| formula | symmetry | system | functional | E − E(P3m1 order, 33% unlike pairs) [meV/atom] |
|---|---|---|---|---|
| ordered Mg0.5Zn0.5O | P3m1, #156 | 17% unlike-species pairs, P3m1 ordering | PBEsol | 2.454 |
| gallium aluminum indium phosphide (GaAlInP3) | P3m1, #156 | 50% unlike-species pairs, P3m1 ordering | PBEsol | -8.306 |
| CuPt-ordered GaP0.5As0.5 | - | - | PBEsol | 0.067 |